DFT results

| crystal | case | method | Re 4f7/2 binding energy (referenced to the Fermi level, calibrated to one measured line) [eV] | Re 4f7/2 relative binding energy (substrate line set to zero) [eV] | initial-state component of the Re 4f7/2 binding energy shift with respect to the substrate line [eV] | Re 4f7/2 final-state shift vs. the substrate line [eV] |
|---|---|---|---|---|---|---|
| adsorbate-free Re (0001) facet | surface Re atom (bonded to 9 Re; level with the surface's top heavy atom; one of 16 alike) | r2SCAN ΔSCF on r2SCAN+rVV10 geometries | 40.20 | -0.24 | -0.19 | -0.05 |